First-principles data

Formula, Space group, Functional, Remark, Maximum zone-center phonon frequency (no LO-TO splitting) [cm-1]
BaSrAuAs, F-43m, r²SCAN+rVV10, without LO-TO splitting, 115
Na2S·5H2O, "Cmcm, No. 63", r²SCAN+rVV10, without LO-TO splitting, 3541
Zr6AlTe2, P-62m, DFT-r2SCAN, without LO-TO splitting, 419
ZrS, "P4/nmm, No. 129", DFT-r2SCAN, without LO-TO splitting, 293
SrSb2O4, "C2/m, No. 12", r²SCAN+rVV10, without LO-TO splitting, 748
Pd(NO3)2, P21/c, r²SCAN+rVV10, without LO-TO splitting, 1550
Ti2WO6, "C2/m, No. 12", r²SCAN+U, without LO-TO splitting, 721
MgZnGeO4, P4122, DFT-r2SCAN, without LO-TO splitting, 729
Ni2ZrSb, "P63/mmc, No. 194", DFT-r2SCAN, without LO-TO splitting, 231
MoC4O4F6, "P-1, No. 2", r²SCAN+U+rVV10, without LO-TO splitting, 1651
La3Mg2Sb3O14, "R-3m, No. 166", DFT-r2SCAN, has imaginary modes; without LO-TO splitting, 756
CsRbVS3, "C2/m, No. 12", r²SCAN+rVV10, without LO-TO splitting, 497
Bi2Sn3S8, "C2/m, No. 12", r²SCAN+rVV10, has imaginary modes; without LO-TO splitting, 330
CuSeO3, "P21/c, No. 14", r²SCAN+rVV10, without LO-TO splitting, 839
half-Heusler NiZnSb, -, DFT-r2SCAN, without LO-TO splitting, 210
Sr2AgZnF8, "P-1, No. 2", DFT-r2SCAN, has imaginary modes; without LO-TO splitting, 446
AlP, P42/mnm, DFT-r2SCAN, without LO-TO splitting, 466
NdTaO4, P2/c, DFT-r2SCAN, without LO-TO splitting, 806
Pt2Te, "P63/mmc, No. 194", DFT-r2SCAN, without LO-TO splitting, 164
Na3CrF6, P21/c, r²SCAN+U, without LO-TO splitting, 560
Mg2B2O5, P-1, DFT-r2SCAN, without LO-TO splitting, 1496
InAlN2, I-42d, DFT-r2SCAN, without LO-TO splitting, 702
C12H12GdNaO12, C2221, r²SCAN+rVV10, has imaginary modes; without LO-TO splitting, 3709
KNF6, "R-3m, No. 166", DFT-r2SCAN, has imaginary modes; without LO-TO splitting, 707
MgSn(SO4)2, "C2/m, No. 12", DFT-r2SCAN, has imaginary modes; without LO-TO splitting, 1257
Ca2N, R-3m, r²SCAN+rVV10, without LO-TO splitting, 423
CuPSe4, "C2/c, No. 15", r²SCAN+rVV10, without LO-TO splitting, 472
Tl2CdSnTe4, "I-42m, No. 121", r²SCAN+rVV10, without LO-TO splitting, 191
CaLaCrSnO6, "Pc, No. 7", r²SCAN+U, without LO-TO splitting, 718
Heusler Pd2MnSb, -, DFT-r2SCAN, has imaginary modes; without LO-TO splitting, 159
SeO2, "P212121, No. 19", r²SCAN+rVV10, without LO-TO splitting, 969
LiBr·H2O, "Cmcm, No. 63", DFT-r2SCAN, without LO-TO splitting, 3538